{"formula": "tetragonal CrMnCo2", "sg": "P4/mmm", "xc": "DFT-r2SCAN", "chromium 3d density of states at the Fermi energy per eV per chromium atom": 0.40, "manganese 3d density of states at the Fermi energy per eV per manganese atom": 0.30, "cobalt 3d density of states at the Fermi energy per eV per cobalt atom": 0.83}
{"formula": "rhombohedral Y6Se3S2", "sg": "R-3m", "xc": "r²SCAN+rVV10", "yttrium 4d density of states at the Fermi energy per eV per yttrium atom": 0.65, "selenium 4p density of states at the Fermi energy per eV per selenium atom": 0.062, "sulfur 3p density of states at the Fermi energy per eV per sulfur atom": 0.087}
{"formula": "Sr8MgPt2", "sg": "C2/m", "xc": "DFT-r2SCAN", "strontium 4d density of states at the Fermi energy per eV per strontium atom": 0.85, "platinum 5d density of states at the Fermi energy per eV per platinum atom": 0.11}
{"formula": "hexagonal Hf6SiBi2", "sg": "P-62m", "xc": "DFT-r2SCAN", "hafnium 5d density of states at the Fermi energy per eV per hafnium atom": 0.62, "silicon 3p density of states at the Fermi energy per eV per silicon atom": 0.15, "bismuth 6s density of states at the Fermi energy per eV per bismuth atom": 0.006, "bismuth 6p density of states at the Fermi energy per eV per bismuth atom": 0.064}
{"formula": "orthorhombic BaLaZn4", "sg": "Imm2", "xc": "DFT-r2SCAN", "barium 5d density of states at the Fermi energy per eV per barium atom": 0.94, "lanthanum 5d density of states at the Fermi energy per eV per lanthanum atom": 1.43, "lanthanum 4f density of states at the Fermi energy per eV per lanthanum atom": 0.15, "zinc 3d density of states at the Fermi energy per eV per zinc atom": 0.008}
{"formula": "tetragonal Li2In5", "sg": "P4/mbm", "xc": "DFT-r2SCAN", "indium 5s density of states at the Fermi energy per eV per indium atom": 0.082, "indium 5p density of states at the Fermi energy per eV per indium atom": 0.40}
{"formula": "orthorhombic NbFeNi", "sg": "Imma", "xc": "DFT-r2SCAN", "niobium 4d density of states at the Fermi energy per eV per niobium atom": 1.57, "iron 3d density of states at the Fermi energy per eV per iron atom": 0.84, "nickel 3d density of states at the Fermi energy per eV per nickel atom": 1.07}
{"formula": "Cs5Ce2F12", "sg": "C2/m", "xc": "r²SCAN+U", "cerium 5d density of states at the Fermi energy per eV per cerium atom": 0.001, "cerium 4f density of states at the Fermi energy per eV per cerium atom": 5.05, "fluorine 2p density of states at the Fermi energy per eV per fluorine atom": 0.014}
{"formula": "Y8ZnGe3Te4", "sg": "R-3m", "xc": "r²SCAN+rVV10", "yttrium 4d density of states at the Fermi energy per eV per yttrium atom": 0.53, "zinc 3d density of states at the Fermi energy per eV per zinc atom": 0.010, "germanium 4s density of states at the Fermi energy per eV per germanium atom": 0.002, "germanium 4p density of states at the Fermi energy per eV per germanium atom": 0.13, "tellurium 5s density of states at the Fermi energy per eV per tellurium atom": 0.003, "tellurium 5p density of states at the Fermi energy per eV per tellurium atom": 0.059}
{"formula": "orthorhombic RhPtZn6", "sg": "Fmmm", "xc": "DFT-r2SCAN", "rhodium 4d density of states at the Fermi energy per eV per rhodium atom": 0.51, "platinum 5d density of states at the Fermi energy per eV per platinum atom": 0.20, "zinc 3d density of states at the Fermi energy per eV per zinc atom": 0.009}
{"formula": "trigonal GeSiTe3", "sg": "P-31m", "xc": "r²SCAN+rVV10", "germanium 4s density of states at the Fermi energy per eV per germanium atom": 0.37, "germanium 4p density of states at the Fermi energy per eV per germanium atom": 0.065, "silicon 3p density of states at the Fermi energy per eV per silicon atom": 0.060, "tellurium 5s density of states at the Fermi energy per eV per tellurium atom": 0.008, "tellurium 5p density of states at the Fermi energy per eV per tellurium atom": 0.57}
{"formula": "triclinic Ca8Al3", "sg": "P-1", "xc": "DFT-r2SCAN", "calcium 3d density of states at the Fermi energy per eV per calcium atom": 0.29, "aluminum 3p density of states at the Fermi energy per eV per aluminum atom": 0.18}
{"formula": "monoclinic Y4AlGe4", "sg": "C2/m", "xc": "DFT-r2SCAN", "yttrium 4d density of states at the Fermi energy per eV per yttrium atom": 0.57, "aluminum 3p density of states at the Fermi energy per eV per aluminum atom": 0.13, "germanium 4s density of states at the Fermi energy per eV per germanium atom": 0.022, "germanium 4p density of states at the Fermi energy per eV per germanium atom": 0.21}
{"formula": "orthorhombic Y3NiZn2", "sg": "Pnma", "xc": "DFT-r2SCAN", "yttrium 4d density of states at the Fermi energy per eV per yttrium atom": 0.82, "nickel 3d density of states at the Fermi energy per eV per nickel atom": 0.30, "zinc 3d density of states at the Fermi energy per eV per zinc atom": 0.010}
{"formula": "Sc5Mg3", "sg": "P4/mmm", "xc": "DFT-r2SCAN", "scandium 3d density of states at the Fermi energy per eV per scandium atom": 0.71}
{"formula": "Y3Pt4Sn4", "sg": "Immm", "xc": "DFT-r2SCAN", "yttrium 4d density of states at the Fermi energy per eV per yttrium atom": 0.54, "platinum 5d density of states at the Fermi energy per eV per platinum atom": 0.26, "tin 5s density of states at the Fermi energy per eV per tin atom": 0.026, "tin 5p density of states at the Fermi energy per eV per tin atom": 0.30}
{"formula": "orthorhombic YAu2Ga4", "sg": "Pnma", "xc": "DFT-r2SCAN", "yttrium 4d density of states at the Fermi energy per eV per yttrium atom": 0.44, "gold 5d density of states at the Fermi energy per eV per gold atom": 0.067, "gallium 4s density of states at the Fermi energy per eV per gallium atom": 0.065, "gallium 4p density of states at the Fermi energy per eV per gallium atom": 0.19}
{"formula": "Ba2SmReO6", "sg": "Fm-3m", "xc": "DFT-r2SCAN", "barium 5d density of states at the Fermi energy per eV per barium atom": 0.087, "samarium 5d density of states at the Fermi energy per eV per samarium atom": 0.11, "rhenium 5d density of states at the Fermi energy per eV per rhenium atom": 2.32, "oxygen 2p density of states at the Fermi energy per eV per oxygen atom": 0.22}
{"formula": "monoclinic Ti4Ir2Pt3", "sg": "C2/m", "xc": "DFT-r2SCAN", "titanium 3d density of states at the Fermi energy per eV per titanium atom": 0.84, "iridium 5d density of states at the Fermi energy per eV per iridium atom": 0.40, "platinum 5d density of states at the Fermi energy per eV per platinum atom": 0.23}
{"formula": "cubic Cs2CuAmCl6", "sg": "Fm-3m", "xc": "r²SCAN+rVV10", "copper 3d density of states at the Fermi energy per eV per copper atom": 0.96, "americium 6d density of states at the Fermi energy per eV per americium atom": 0.015, "americium 5f density of states at the Fermi energy per eV per americium atom": 2.25, "chlorine 3p density of states at the Fermi energy per eV per chlorine atom": 0.10}
{"formula": "cubic CaY6Te8", "sg": "Fm-3m", "xc": "r²SCAN+rVV10", "calcium 3d density of states at the Fermi energy per eV per calcium atom": 0.16, "yttrium 4d density of states at the Fermi energy per eV per yttrium atom": 0.63, "tellurium 5s density of states at the Fermi energy per eV per tellurium atom": 0.004, "tellurium 5p density of states at the Fermi energy per eV per tellurium atom": 0.057}
{"formula": "hexagonal MgFe6P4", "sg": "P-6m2", "xc": "DFT-r2SCAN", "iron 3d density of states at the Fermi energy per eV per iron atom": 0.70, "phosphorus 3p density of states at the Fermi energy per eV per phosphorus atom": 0.089}
{"formula": "tetragonal PrRh2Si2", "sg": "I4/mmm", "xc": "DFT-r2SCAN", "praseodymium 5d density of states at the Fermi energy per eV per praseodymium atom": 0.83, "rhodium 4d density of states at the Fermi energy per eV per rhodium atom": 0.47, "silicon 3p density of states at the Fermi energy per eV per silicon atom": 0.29}
{"formula": "hexagonal Pd6SnSb2", "sg": "P-62m", "xc": "DFT-r2SCAN", "palladium 4d density of states at the Fermi energy per eV per palladium atom": 0.20, "tin 5s density of states at the Fermi energy per eV per tin atom": 0.025, "tin 5p density of states at the Fermi energy per eV per tin atom": 0.41, "antimony 5s density of states at the Fermi energy per eV per antimony atom": 0.10, "antimony 5p density of states at the Fermi energy per eV per antimony atom": 0.34}